Simulation summary

Task: estimate the r2SCAN+rVV10 result for Sb(0001)/Sc-terminated ScB$_2$(0001) (aluminium diboride type).
Answer: work of adhesion (lesser of the work of separation and twice the metal surface energy) 0.43 J/m2

Q: What does r2SCAN+rVV10 give for Bi(0001)/TiSi$_2$(001) (C54 structure)?
A: The work of adhesion (lesser of the work of separation and twice the metal surface energy) is 0.74 J/m2.